Task: estimate the a hydrogen-like model (on r²SCAN+rVV10's band mass) result for substitutional Cl on the S site in monoclinic Lu$_{2}$SeS$_{2}$ (C2/c) (remark: a hydrogen-like estimate).
Answer: HSE06 depth of the Cl donor level below the CBM 0.06 eV and HSE06 trap depth of the deepest defect level, relative to the nearest band edge 0.06 eV